Computed values

1. Ti diffusion along the coincidence interface of Cu(111) with N-terminated TiN(111), matched at 4:3 surface cells, rotated by 30°, TiN strained by -2.4% and -2.4%: DFT (PBEsol) (remark: the same calculation in r2SCAN missed its lab check; an idealized interface) segregation energy, E_seg, with respect to the most stable bulk site in Cu (negative for attraction) -2.75 eV
2. sapphire (Al2O3), Pd_Al, charge -1, spin 1, about C3 symmetry, nucleus: Al with 6 O at 1.84 to 2.01 Å, 2.8 Å from the atom with the most spin, mean of 3 alike: r²SCAN on HSE06 geometries aluminum-27 nuclear quadrupole coupling eQV_zz/h -1.61 MHz, site spin magnetisation (Voronoi-cell integration) -0.003 electrons
3. α-cristobalite SiO2(101) surface with a single-silanol density of 4.9 nm⁻², reaction O-Ni(acac)* + H2 → O-NiH* + Hacac (co-reactant's ligand exchange; following O-H* + Ni(acac)2 → O-Ni(acac)* + Hacac; the grafted Ni is bonded to one O and one OH of the surface), 1.63 nm² surface cell: HSE06-D3(BJ)//r²SCAN+rVV10 (remark: not checked against measurements) E_ads of the unreacted molecule (negative = bound) -0.09 eV, reaction energy after desorption of the gaseous product, relative to the separated reactants 1.98 eV, E_rxn at the most stable site found (separated products vs. separated reactants) 1.85 eV, energy of the adsorbed products relative to the separated reactants, before desorption 1.04 eV, desorption energy of the gaseous product 0.93 eV
4. amorphous GaZnO_x (Ga/Zn = 1/2), O atom (bonded to 1 Ga and 3 Zn; 2.68 Å from the defect) at an O vacancy holding one H (charge +1; as H on metal; the missing O was bonded to 4 Zn; nearest metals Zn at 1.7 Å, Zn at 2.0 Å, Zn at 2.2 Å, Zn at 2.7 Å and Zn at 3.2 Å): DFT (r2SCAN) (remark: such values missed their lab check; a learned potential made the glass) ¹⁷O quadrupole coupling constant (C_Q) 2.08 MHz, EFG asymmetry parameter η 0.86
5. Au in Fm-3m, dissolved Na: RPBE on r²SCAN geometries (remark: the same calculation in r2SCAN missed its lab check on differences between solutes) activation energy for vacancy-mediated diffusion at equilibrium, referenced to the most stable site 0.70 eV
6. cubic SrTiO3, Er_Ti: r²SCAN with HSE06 band edges (remark: this method missed its lab check) highest stable charge state 1 e, lower end of the stable charge-state range -1 e
7. clean AlN(11-20), reaction AlCl3(g) → AlCl2* + Cl* (dissociative adsorption; AlCl2 goes to the N atom and Cl to the Al atom) at two bonded surface atoms (bare Al and bare N), 1.07 nm² cell: HSE06-D3(BJ)//r²SCAN+rVV10 (remark: not checked against measurements) binding energy of the reactant to the surface (negative if bound) -4.10 eV, energy change on forming the product from the separated reactants -2.93 eV
8. Rh(CH2CHCH2)(CO)2* dissociation to Rh(CH2CHCH2)(CO)* + CO* on CO-precovered Rh(211) (7.5 CO nm⁻²), surface cell area 1.07 nm²: RPBE//rev-vdW-DF2 (remark: the layer rearranges into a higher form than its reference, and a lower one may exist; the reactant is unbound in this method, so this means little) reaction barrier measured from the adsorbed reactant 0.73 eV
9. 4H-SiC, nearest-neighbor Sc_Si–B_C pair, 4H polytype, charge 0, on the C site with 4 Si at 1.88 to 1.90 Å and the Si site with 4 C at 1.88 to 1.89 Å, atom: B with 3 Si at 1.91 to 1.96 Å and 1 Sc at 2.22 Å, part of the defect: DFT (r2SCAN) ground-state partial charge on boron from Bader analysis -1.96 e
10. α-Ga2O3:In (R-3c) with In_Ga on 3.12% of Ga sites, 1.3×10²¹ cm⁻³, periodic charge-neutral doping, pristine r2SCAN lattice constants, SOC not included: LAK on r²SCAN geometries (remark: not checked against measurements) valence band edge shift due to doping (lowest split component) -0.067 eV, SW of the lowest VBM sublevel 16 %, doping-induced shift of the second-lowest VBM-derived level 0.020 eV, spectral weight (SW) of the second lowest of the levels split from the top of the valence band 77 %
11. cassiterite (SnO2), interstitial Ag diffusion, path: the lowest for long-range travel along one line, charge +2: hybrid DFT (HSE06) (remark: the supercell may bias an open shell's anisotropy; not checked against measurements) dE_m/dε for in-plane biaxial strain, (001) plane (ε > 0 in tension) -6 meV/%, dE_m/dε (uniaxial stress ∥ [100], tensile ε > 0) -1 meV/%
12. TiAl3 intermetallic in I4/mmm, interstitial P diffusion, kick-out path with P replacing lattice Al, fastest axis [001], P2 pressure of 1 bar, dilute limit, compound formation neglected: r²SCAN + harmonic transition-state theory (remark: not checked against measurements) log₁₀ of the permeability Φ (atoms m⁻¹ s⁻¹) at 100 °C -8.2, log₁₀ of the permeability Φ (atoms m⁻¹ s⁻¹) at 400 °C 3.7, log₁₀ of the permeability Φ (atoms m⁻¹ s⁻¹) at 800 °C 9.2
13. bare TiC(100), etch step SF6(g) → 2 F (each on 1 Ti) + SF4 (on 1 Ti), where the SF4 is held only through its F, with no bond from its S to the surface (SF6 breaking its S-F bond), 1.21 nm² cell: rev-vdW-DF2//r²SCAN+rVV10 (remark: not checked against measurements) adsorption energy E_ads prior to reaction, with negative values for exothermic adsorption -0.21 eV, product energy with respect to the separated reactants -3.03 eV
14. first intermediate in the aqueous cleavage of the Ge-Si bond of Ge(OH)2-Si on an edge of a ten-atom cage cut from silicon and capped with H, as on a (100) face, with Si elsewhere (a cluster model of SiGe) by OH⁻, 3 further explicit waters, etchant at 1 mol/L, associative path; at this point: adduct: ωB97M-V/SMD//B3LYP-D4 Wiberg bond index of the Ge–Si bond to the leaving group 0.91, IAO-derived charge of the germanium center 0.91 e, IAO partial charge of the leaving silicon atom 0.03 e
15. interstitial K in amorphous Ta3N5, defect charge +1, energetically preferred site of each cell, arithmetic mean over cells: DFT (r2SCAN) (remark: a learned potential made the glass) K Bader charge 0.80 e, total magnetic moment 0.0 Bohr magnetons
16. As vacancy with added F near the interface of Al2O3 on cation-terminated In0.5Ga0.5As(001), 7.9 Å into In0.5Ga0.5As from interface 1 (cation-terminated top (001) face of In0.5Ga0.5As, in contact with Al2O3): DFT (r2SCAN) (remark: one site in one model; not checked against measurements) F binding energy at fixed charge state q = +1 (free-atom reference, positive = bound) 4.47 eV, F binding energy at fixed charge state q = 0 (free-atom reference, positive = bound) 5.19 eV, energy cost of removing the bound F as a free atom with the Fermi energy at the valence band edge Ev of In0.5Ga0.5As 4.80 eV, binding energy relative to an isolated F atom with the Fermi level at midgap of In0.5Ga0.5As (positive = bound) 4.80 eV, energy gain on capture of a neutral F atom from vacuum (Fermi level at the In0.5Ga0.5As conduction-band minimum, positive if exothermic) 4.89 eV
17. the aqueous cleavage of the Si-Si bond of SiH3-SiH3 (a cluster model of silicon) by F⁻, 1 further explicit water, etchant at 1 mol/L, associative path: DLPNO-CCSD(T)/CBS//B3LYP-D4 plus ωB97M-V/SMD solvation (remark: this method missed its lab check; no saddle was found, so a constrained structure stands in for it; in ωB97M-V/SMD it lies below a neighboring minimum, so is no barrier from that side; with so few waters the separated reactants lie too high, so the etchant seems too reactive) Gibbs energy change from the separated reactants to transition state 2 (Si–Si bond scission) at 25 °C 41.1 kJ mol⁻¹
18. amorphous Ga-Zn oxide (Ga:Zn = 1:5), O atom (bonded to 4 Zn at 1.95 to 2.02 Å) (the higher in coupling of 2 such), defect-free, quenched sample 3: LAK on r²SCAN geometries (remark: such values missed their lab check; a learned potential made the glass) ¹⁷O quadrupole coupling constant (C_Q) 2.15 MHz
19. amorphous InGaO_x (In/Ga = 1/2), H atom (neighbours Ga at 1.63 Å (which has 3 O), In at 2.27 Å (5 O); nearest O at 2.63 and 2.65 Å) at an O vacancy holding one H (charge 0; as H on metal; the missing O was bonded to 3 Ga; nearest metals Ga at 1.6 Å, Ga at 1.9 Å, Ga at 2.3 Å, In at 3.3 Å and In at 3.7 Å): DFT (r2SCAN) (remark: not checked against measurements; a learned potential made the glass; it may ionize in a larger cell; this form is never the stable one in HSE06) isotropic part of the ¹H hyperfine tensor 174 MHz, ¹H hyperfine interaction along the principal axis of weakest coupling 170 MHz, second-strongest principal hyperfine coupling to the hydrogen-1 nucleus 173 MHz, largest-magnitude eigenvalue of the ¹H hyperfine matrix 180 MHz
20. hydroxyl-covered hexagonal La2O3(0001) bearing 10.0 OH groups per square nanometer, O atom (bonded to H and C, and to La of the surface; donating an H bond to O) of intact adsorbed acetylacetone (enol), surface coverage 0.83 nm⁻²: r²SCAN ΔSCF on r²SCAN+rVV10 geometries (remark: its lab check passed, but had no case like this; one of several forms of this termination; the surface is metastable, as it has a lower form; the substrate's O line converged slowly; at best metastable, as a reacted form is lower; a bond of the surface opens) initial-state term of ΔEB(O 1s) relative to the substrate line 1.99 eV
21. hydrogen interstitial defect in amorphous In-Ga-Zn oxide of metal composition In:Ga:Zn = 2:2:1, sample average: HISS + transition-state theory with r²SCAN prefactors (remark: a learned potential made the glass; the activation energy is too high, to judge by measurements) log10 of the defect diffusivity in cm²/s, charge +1, 100 °C -18.9, log10 of the defect diffusivity in cm²/s, charge +1, 200 °C -15.2, log10 of the defect diffusivity in cm²/s, charge +1, 300 °C -12.8, log10 of the defect diffusivity in cm²/s, charge +1, 400 °C -11.0
22. half-monolayer (2×1) phase of O in triply coordinated sites on W(110), Cl atom (in ClMoO2; bonded to Mo) of the adsorbed product of the step MoO2Cl2 → MoO2Cl* + Cl*, surface coverage 0.88 nm⁻²: RPBE ΔSCF on r²SCAN+rVV10 geometries (remark: its lab check passed, but had no case like this; the product may have lower forms) Cl 2p3/2 core-level binding energy relative to EF (calibrated against one experimental peak) 198.23 eV
23. Ru2Al3 intermetallic in I4/mmm, unsupported 2.86-nm-thick nanosheet with (001) faces, made, atomic layers: 20, termination: Al on Ru (both faces), unrelaxed first interlayer spacing: 1.26 Å, temperature: 300 K, current direction: [010]: RPBE on rescaled r²SCAN geometries (remark: not checked against measurements) ballistic conductance per unit width for a Fermi level shift of -0.2 eV 21.0 G₀/nm, ballistic conductance per unit width for a Fermi level shift of -0.1 eV 19.1 G₀/nm, ballistic conductance per unit width for a Fermi level shift of +0.1 eV 16.7 G₀/nm, ballistic conductance per unit width for a Fermi level shift of +0.2 eV 15.6 G₀/nm
24. gaseous Pt(CO)3(py), name: tricarbonyl(pyridine)platinum: G0W0@ωB97X-D3(BJ)//ωB97X-D3(BJ) (remark: not checked against measurements) vertical ionization energy from occupied level 7 (counted from the HOMO, degenerate levels as one) 13.6 eV, vertical ionization energy from occupied level 8 (counted from the HOMO, degenerate levels as one) 14.3 eV, vertical ionization energy from occupied level 9 (counted from the HOMO, degenerate levels as one) 14.8 eV, vertical ionization energy from occupied level 10 (counted from the HOMO, degenerate levels as one) 15.3 eV, vertical ionization energy from occupied level 11 (counted from the HOMO, degenerate levels as one) 15.4 eV, vertical ionization energy from occupied level 12 (counted from the HOMO, degenerate levels as one) 15.4 eV
25. the first intermediate in the aqueous cleavage of the Si-N bond of Si(NH2)2(OH)-NHSiH3 (a cluster model of silicon nitride) by water, 6 further explicit waters, in pure water, associative path; at this point: adduct: B3LYP-D4/C-PCM internuclear distance of the scissile Si–N bond to the leaving group 1.741 angstrom
26. Y/P co-substituted Pca2₁ Hf0.5Zr0.5O2 (Y on 3.12% of cation sites, P on 3.12% of cation sites), stress-free, Hf15Zr15YPO64 SQS supercell, one configuration: r²SCAN+rVV10 average Bader charge per Y atom 2.25 e, average Bader charge per Hf atom 2.73 e, average Bader charge per Zr atom 2.69 e, average Bader charge per P atom 3.83 e, average Bader charge per O atom -1.37 e
27. the aqueous cleavage of the Si-P bond of SiH2(OH)-PH2 (a cluster model of phosphorus-doped silicon) by water (helped by NH3), 3 further explicit waters, etchant at 1 mol/L, associative path: r²SCAN-D4/SMD//B3LYP-D4 (remark: this method missed its lab check) G_rel of the reactant complex (RC) at 25 °C, with the infinitely separated reactants set to zero 5.9 kJ mol⁻¹, G_rel of the Si–O bond-forming, H-transfer transition state TS1 (25 °C, zero at separated reactants) 43.3 kJ mol⁻¹, free energy of intermediate 1 (adduct) at 25 °C with respect to the separated reactants 30.7 kJ mol⁻¹, G_rel(TS2) at 25 °C (Si–P bond rupture, isolated reactants = 0) 38.6 kJ mol⁻¹, ΔG of the second intermediate vs. separated reactants (bond broken, new group bound to the center, 25 °C) 3.9 kJ mol⁻¹, G_rel of the 3rd TS (H transfer, T = 25 °C, zero at separated reactants) 3.1 kJ mol⁻¹
28. bare Pnma-NiSi(010) (shortest cell edge along b), N atom (bonded to 2 C and Hf, and to Si of the surface; one of 2 alike) of intact adsorbed Hf(NMe2)4, surface coverage 0.44 nm⁻²: r²SCAN on r²SCAN+rVV10 geometries (remark: the thin slab distorts; the surface is metastable, as it has a lower form; partly dissociated, with a bond stretched by over 18%) initial-state Bader charge of N (no core hole) -1.52 e, q_Bader(N) with the core hole (hole charge included) -1.34 e, increase in the adsorbate's Bader electron population with the core hole (an overestimate of the charge transfer) 0.44, spread of initial-state N 1s binding-energy shifts over like sites (maximum minus minimum) 0.08 eV
29. baddeleyite-type HfO2, nearest-neighbor H_i–Zr_Hf pair, charge 0, spin 1/2, about C1 symmetry, nucleus: Zr with 7 O at 2.14 to 2.25 Å and 1 H at 2.34 Å, part of the defect and with the most spin: DD-PBE0 on HSE06 geometries (remark: this charge is never the stable one) site spin magnetisation (Voronoi-cell integration) 0.471 electrons
30. ZrO2 glass, reaction Zr-O + HBr → Zr-Br + H-O of one molecule with one Zr-O bond, attack at the Zr of one ZrO7 unit, 2.18 Å bond taken as typical, leaving O shared by 3 Zr at 102° and 103° to this bond: rev-vdW-DF2 on r²SCAN+rVV10 geometries (remark: barely checked against measurements; a learned potential made the glass; other bonds change too; probably about 0.2 eV too low, to judge by coupled cluster on molecules; the search is unsure in glasses with a metal; the attacked bond doesn't fully break) barrier height ΔE‡ relative to the infinitely separated molecule and glass 4.19 eV, activation energy relative to the molecule's lowest-energy state next to the bond 0.18 eV
31. a-SiO2 (1 OH per 6 Si, Si36O75H6 supercell), reaction Si-OH + CH3OH → Si-OCH3 + H2O of one molecule with one Si-OH bond, single reaction site chosen for low E_product, 1.62 Å bond, first shell of attacked Si: 4 O, of leaving O: 1 H and 1 Si, θ(Si–O–H) = 115°: PBE0-D3(BJ) on r²SCAN+rVV10 geometries (remark: not checked against measurements; the glass is a bond-switching model) initial-state energy (molecule next to the bond) referenced to the free gas and the bare glass -0.63 eV
32. Ta(CH3)3Cl(a) → Ta(CH3)2Cl(a) + CH3(a) on Al-terminated Al3Ta(110) with 2.9 adsorbed C2H5 per nm², surface cell area 1.4 nm²: rev-vdW-DF2 (remark: this method missed its lab check on clean surfaces' barriers; the saddle has no imaginary mode on a rigid slab; the clean surface was searched harder than the layer) coverage-induced shift of the transition-state energy from its clean-surface value, both relative to the gas phase 0.57 eV